Within RPBE at r2SCAN's lattice, the (S_Si + O_i) complex in silicon (charge 0, Cs symmetry, local vibrational mode: the 2nd highest of 2, mostly of atoms other than the defect's O and S) is found to have a harmonic mode frequency ω (64-site supercell, Brillouin zone sampled at one point) of 518 1/cm.